Computed values

a Ga vacancy near the interface of HfO2 on GaN(0001), 1.6 Å into the GaN from interface 2, the N face, (000-1), of GaN against HfO2, at a site bonded to 4 N / HSE06 (remark: one site in one model; this method missed its lab check) / isotropic N-14 hyperfine coupling of the atom with the most spin (charge state +2): 15.3 MHz